{"formula": "m-HfO2", "case": "silicon-for-hafnium substitution neighboring a zirconium-for-hafnium substitution, net charge 0 e", "xc": "r2SCAN", "remark": "such values missed their lab check, which had only other elements", "initial-state Hf 4f core-level binding energy shift relative to the pristine crystal for an atom 3.1 Å from the defect center [eV]": -0.26, "initial-state Hf 4f core-level binding energy shift relative to the pristine crystal for an atom 4.1 Å from the defect center [eV]": -0.36, "initial-state Hf 4f core-level binding energy shift relative to the pristine crystal for an atom 4.2 Å from the defect center [eV]": 0.29}